Simulation summary

compound, system, method, remark, result
clean RuO2(110), "HfCl4 adsorbed, 1.18 nm² cell", transition-state theory on rev-vdW-DF2//r²SCAN+rVV10, this method missed its lab check on desorption; its electronic state is in doubt; r2SCAN+rVV10's magnetism here may be an artefact, "Arrhenius Ea for molecular desorption at 250 °C 2.96 eV; log10[k_des,mol (s⁻¹)] at 150 °C -17.5; log10[k_des,mol (s⁻¹)] at 250 °C -10.7; log10[k_des,mol (s⁻¹)] at 350 °C -6.2; log10[k_des,mol (s⁻¹)] at 450 °C -2.9"
"Co (0001), bare", "HfCl4 adsorbed on a full inhibitor layer of trimethoxy(propyl)silane (bound by Si(nPr)(OMe)3 → SiC6H15O3* + ½ H2; 1.4 per nm²), less one molecule per cell,, 1.47 nm² cell", transition-state theory on optB88-vdW//r²SCAN+rVV10, "not checked against measurements; the inhibitors move aside, over an unknown barrier; with estimated vibrations", "Arrhenius Ea for molecular desorption at 250 °C 2.14 eV; log10[k_des,mol (s⁻¹)] at 150 °C -7.9; log10[k_des,mol (s⁻¹)] at 250 °C -3.1; log10[k_des,mol (s⁻¹)] at 350 °C 0.2"
a-SiO2 with a surface OH coverage of 4.1 per nm², "H2O adsorbed on a full inhibitor layer of butanoic acid (bound by nPrCOOH + OH* → C4H7O2* + H2O; 3.4 per nm²), 1.45 nm² cell", transition-state theory on r²SCAN+rVV10, this method missed its lab check on layers' densities and losses; one patch of a glass that a learned potential made; the slab has a lower form, "Arrhenius Ea for molecular desorption at 250 °C 0.46 eV; log10 of the pre-exponential for desorption of the adsorbed molecule without reaction, in s⁻¹, at 250 °C 16.1; log10[k_des,mol (s⁻¹)] at 150 °C 10.6; log10[k_des,mol (s⁻¹)] at 250 °C 11.7; log10[k_des,mol (s⁻¹)] at 350 °C 12.3; log10[k_des,mol (s⁻¹)] at 450 °C 12.8"
a-HfO2 with a surface OH coverage of 6.7 per nm², "H2O adsorbed on a full inhibitor layer of HCOOH (bound by HCOOH + OH* → CHO2* + H2O; 6.7 per nm²), 1.19 nm² cell", transition-state theory on ωB97M-V//r²SCAN+rVV10, r2SCAN+rVV10 missed its lab check on layers' densities and losses; one patch of a glass that a learned potential made, "Arrhenius Ea for molecular desorption at 250 °C 0.61 eV; log10[k_des,mol (s⁻¹)] at 150 °C 9.3; log10[k_des,mol (s⁻¹)] at 250 °C 10.7; log10[k_des,mol (s⁻¹)] at 350 °C 11.6; log10[k_des,mol (s⁻¹)] at 450 °C 12.3"
non-crystalline Si3N4 with 4.3 surface NH2 and 4.3 surface NH per square nanometer, "(1,3-cyclohexadiene)(methylcyclopentadienyl)iridium adsorbed, 1.16 nm² cell", transition-state theory on rev-vdW-DF2//r²SCAN+rVV10, not checked against measurements; one patch of a glass that a learned potential made; the slab has a lower form, "Arrhenius Ea for molecular desorption at 250 °C 0.71 eV; log10[k_des,mol (s⁻¹)] at 150 °C 9.7; log10[k_des,mol (s⁻¹)] at 250 °C 11.4; log10[k_des,mol (s⁻¹)] at 350 °C 12.4"
"Ru (0001), bare", "tricarbonyl(trimethylenemethane)ruthenium adsorbed on a full inhibitor layer of (tert-butyl)(dimethylamino)dimethylsilane (bound by SiMe2(tBu)(NMe2) → SiC8H20N* + ½ H2; 1.9 per nm²), 1.57 nm² cell", transition-state theory on r²SCAN+rVV10, not checked against measurements; it binds more strongly between the inhibitors; with estimated vibrations, "Arrhenius Ea for molecular desorption at 250 °C 0.51 eV; log10 of the pre-exponential for desorption of the adsorbed molecule without reaction, in s⁻¹, at 250 °C 17.6; log10[k_des,mol (s⁻¹)] at 150 °C 11.4; log10[k_des,mol (s⁻¹)] at 250 °C 12.6"
"clean, unfunctionalized surface of amorphous Al2O3", "bis(ethylbenzene)molybdenum adsorbed, 1.11 nm² cell", transition-state theory on rev-vdW-DF2//r²SCAN+rVV10, this method missed its lab check on desorption; crowded by its periodic images; includes a rearrangement of the surface; one patch of a glass that a learned potential made, "Arrhenius Ea for molecular desorption at 250 °C 1.48 eV; log10[k_des,mol (s⁻¹)] at 150 °C 1.5; log10[k_des,mol (s⁻¹)] at 250 °C 4.9; log10[k_des,mol (s⁻¹)] at 350 °C 7.2; log10[k_des,mol (s⁻¹)] at 450 °C 8.8"
hydroxylated (0001) surface of hexagonal La2O3 with 10.0 OH groups per nm², "bis(ethylcyclopentadienyl)ruthenium adsorbed on a full inhibitor layer of aniline (bound by aniline + OH* → C6H6N* + H2O; 3.3 per nm²), 1.20 nm² cell", transition-state theory on optB88-vdW//r²SCAN+rVV10, "not checked against measurements; the slab has a lower form; the surface has many forms, and lower ones may exist; with estimated vibrations", "Arrhenius Ea for molecular desorption at 250 °C 0.88 eV; log10[k_des,mol (s⁻¹)] at 150 °C 7.7; log10[k_des,mol (s⁻¹)] at 250 °C 9.8; log10[k_des,mol (s⁻¹)] at 350 °C 11.1"
"Ir (111), bare", "HfCl4 adsorbed on a full inhibitor layer of (dimethylamino)trimethylsilane (bound by SiMe3(NMe2) → SiC5H14N* + ½ H2; 1.9 per nm²), less one molecule per cell,, 1.59 nm² cell", transition-state theory on optB88-vdW//r²SCAN+rVV10, not checked against measurements; with estimated vibrations, "Arrhenius Ea for molecular desorption at 250 °C 2.14 eV; log10[k_des,mol (s⁻¹)] at 150 °C -8.2; log10[k_des,mol (s⁻¹)] at 250 °C -3.3; log10[k_des,mol (s⁻¹)] at 350 °C 0.0"
bare Cu(111), "RuO4 adsorbed on a full inhibitor layer of butyltrihydroxysilane (bound by Si(nBu)(OH)3 → SiC4H11O3* + ½ H2; 5.4 per nm²), less one molecule per cell,, 1.48 nm² cell", transition-state theory on r²SCAN+rVV10, not checked against measurements; it binds more strongly between the inhibitors; the reference layer relaxed to a lower form; with estimated vibrations, "Arrhenius Ea for molecular desorption at 250 °C 0.80 eV; log10 of the pre-exponential for desorption of the adsorbed molecule without reaction, in s⁻¹, at 250 °C 15.4; log10[k_des,mol (s⁻¹)] at 150 °C 5.8; log10[k_des,mol (s⁻¹)] at 250 °C 7.7; log10[k_des,mol (s⁻¹)] at 350 °C 8.9"
wurtzite CoO(0001) with 5.7 bridging OH per nm² (a model of native cobalt oxide), "H2O adsorbed on a full inhibitor layer of (dimethylamino)trimethylsilane (bound by SiMe3(NMe2) + H* → SiC3H9* + C2H7N; 2.8 per nm²), 1.40 nm² cell", transition-state theory on r²SCAN+rVV10, this method missed its lab check on layers' densities and losses; includes a rearrangement of the surface, "Arrhenius Ea for molecular desorption at 250 °C 0.48 eV; log10 of the pre-exponential for desorption of the adsorbed molecule without reaction, in s⁻¹, at 250 °C 17.0; log10[k_des,mol (s⁻¹)] at 150 °C 11.4; log10[k_des,mol (s⁻¹)] at 250 °C 12.5"
bare W(110), "tris(acetylacetonato)ruthenium adsorbed, 1.48 nm² cell", transition-state theory on rev-vdW-DF2//r²SCAN+rVV10, this method missed its lab check on desorption; crowded by its periodic images; the adsorbed molecule has a nearly broken bond, "Arrhenius Ea for molecular desorption at 250 °C 7.16 eV; log10[k_des,mol (s⁻¹)] at 150 °C -60.3; log10[k_des,mol (s⁻¹)] at 250 °C -43.9; log10[k_des,mol (s⁻¹)] at 350 °C -32.9; log10[k_des,mol (s⁻¹)] at 450 °C -24.9"